First-principles data

## monoclinic Ga3InP2As2(010) slab (Cm), 6.0 Å film
BLYP+D3 results
valence band maximum below the vacuum level: 4.8 eV

## orthorhombic Mn2KRbCl6 (Cmmm)
WC results
maximum atom-resolved spin moment: 4.357 μB

## V11Co (Immm), (001) surface, 6.1 Å film
DFT (LDA) results
remark: doubtful: it includes the strain energy of another functional's geometry
surface formation energy: 3.2 J/m2

## LuBiO3 (Pnma)
DFT-r2SCAN results
mh* (harmonic average over directions): 1.582 m₀

## Cd4Se3Te (Pm), neutral Se vacancy (site 3 of 3), 32-atom cell, from the pure elements
r2SCAN+D3(BJ) results
defect formation energy: 3.1 eV

## trigonal Mo2WTaN4 (P-3m1), Bi dopant on a Mo site, 1 in 8
DFT-r2SCAN results
electronic density of states near the Fermi level (within about 0.4 eV): 0.378 states/eV per atom

## Sc5Al3 (C2/m), Zn substituting for Al (next to 12 Sc), 1 in 12
DFT-PBEsol results
remark: doubtful: it relaxed to a cell whose proportions differ from the given one's by over 8%
electronic density of states near the Fermi level (within about 0.4 eV): 1.052 states/eV per atom

## cubic RuYKH6 (F-43m), neutral Y-on-Ru antisite, 72-atom cell, from the pure elements
MACE-MPA-0 (machine-learned potential) results
defect formation energy: 2.3 eV

## LiNbO2 (R3m), (11-20) surface, 7.2 Å film
HISS+SOC results
calculated minimum direct band gap: 1.258 eV

## monoclinic Ni6Pt2Ge3Si5 (Pm), neutral vacant Ni site (site 5 of 6), 32-atom cell
AM05 results
electronic density of states near the Fermi level (within about 0.4 eV): 0.320 states/eV per atom

## monoclinic AuLaS2 (Pc), As dopant on a S site (next to 2 Au), 1 in 16
optB88-vdW results
remark: doubtful: the result may have an error that comes from the set-up or the analysis
maximum atom-resolved spin moment: 0.272 μB

## stannite-type HgCu2GeTe4
SevenNet-l3i5 (machine-learned potential) results
ΔEf: -0.1 eV per atom

## tetragonal SnGa2Te(110) slab (I-42d), 10.9 Å film
DFT (LDA) results
electron affinity χ: 4.1 eV

## rhombohedral Ga2PdSr(11-20) slab (R-3m), 8.6 Å film
DFT-r2SCAN results
work function: 3.4 eV

## Ca5Ir3O12 (P-62m)
MS0 results
electronic density of states near the Fermi level (within about 0.4 eV): 0.475 states/eV per atom

## monoclinic In3Cu2Ir (C2/m)
r2SCAN+rVV10 results
electronic density of states near the Fermi level (within about 0.4 eV): 0.296 states/eV per atom

## NiBi2F8, Pb substituting for Bi in a sheet, 1 in 6
LDA+U results
remark: not the ground state
total spin moment ms of the cell: 7 μB
maximum atom-resolved spin moment: 1.811 μB

## tetragonal AgCaSr(100) slab (I4mm), 7.6 Å film
DFT-PBEsol results
remark: doubtful: the cells may differ in a second way, such as a distortion that only some of them made, so their differences needn't come from the stated change
work function: 2.9 eV

## orthorhombic Ga2Zn2Cu7(010) slab (Imm2), 16.2 Å film
DFT-PBEsol results
electronic density of states near the Fermi level (within about 0.2 eV): 0.291 states/eV per atom

## ZrNbO4 (C2/m), (001) surface, 19.2 Å film
r2SCAN-L results
remark: doubtful: it includes the strain energy of another functional's geometry
surface formation energy: 0.7 J/m2

## Nb3VRu4 (P4/mmm)
DFT (LDA) results
electronic density of states near the Fermi level (within about 0.4 eV): 0.947 states/eV per atom

## monoclinic AgAsO3(110) slab (C2/m), 16.3 Å film
DFT-HSE06 results
remark: doubtful: it includes the strain energy of another functional's geometry
surface formation energy: 0.5 J/m2

## tetragonal SrSe3 (P-421m)
DFT-PBEsol results
elastic Debye temperature θD: 248.6 K

## MoSi2-type Ti2Pd (I4/mmm)
r2SCAN+SOC results
electronic density of states near the Fermi level (within about 0.4 eV): 0.688 states/eV per atom

## InAl2P2Sb (P3m1), (11-20) surface, 6.1 Å film
DFT-HSE06 results
calculated bandgap: 0.7 eV

## Sr3Sn2O7 (Cmcm), Ag substituting for Sn, 1 in 8
DFT-HSE06 results
calculated maximum bandgap in the neighbourhood of the Fermi energy: 1.771 eV
calculated energy gap between occupied and unoccupied states: 1.330 eV
total spin moment ms of the cell: 1 μB
maximum atom-resolved spin moment: 0.362 μB

## rhombohedral Zn2Be2MgS5(11-20) slab (R3m), 7.3 Å film
r2SCAN+D3(BJ) results
remark: doubtful: it includes the strain energy of another functional's geometry
surface formation energy: 0.6 J/m2

## tetragonal Bi2Fe (I4/mcm)
PBEsol+DMFT results
maximum long-time d-shell magnetic moment in the paramagnetic phase: 2.104 μB
highest instantaneous on-site magnetic moment of the d electrons: 2.458 μB

## HfZr2TiS8 (P-3m1), P substituting for S (site 1 of 4), 1 in 24
HSE06+D3(BJ) results
calculated maximum bandgap in the neighbourhood of the Fermi energy: 0.880 eV

## rhombohedral Si6C (R3m), S dopant on a C site (site 1 of 2), 1 in 8
DFT-HSE06 results
electronic density of states near the Fermi level (within about 0.4 eV): 0.024 states/eV per atom

## tetragonal Au5MgSr (I-4m2), Cd dopant on a Mg site, 1 in 4
DFT-r2SCAN results
energy of substitution: 0.7 eV

## rhombohedral ZnPbTe2 (R3m), 2D sheet, 3 layers
N12 results
remark: doubtful
valence band maximum below the vacuum level: 4.9 eV